Within r²SCAN+SOC, Ti2TaNbN4 (titanium tantalum niobium nitride) [I4/mmm] is found to have a DOS within ~0.4 eV of EF of 0.437 states/eV per atom.
Neutral Ti_{i} in Sc-Hf-Ti compound Sc14HfTi [Amm2] (32-atom host supercell) was studied in WC, where its DOS within ~0.4 eV of EF equals 1.514 states/eV per atom.
Within DFT-PBEsol, the Mn-Fe-Ni-Ga compound MnFeNiGa [F-43m] is found to have a heat of formation of -0.2 eV atom⁻¹.
Within DFT-PBEsol, CeAgSi2 (cerium silver silicide) [Cmcm] is found to have a cell volume per atom of 19 A^3/atom.